Formula & Symmetry & Functional & Shortest C–H bond length [Å] & Shortest C–O bond length [Å] & First-neighbor distance r(C–C) [Å] & Shortest C–Br bond length [Å] \\
\hline
C10H10Br2O2 & Cc & r2SCAN+rVV10 & 1.09 & 1.22 & 1.34 & 1.88 \\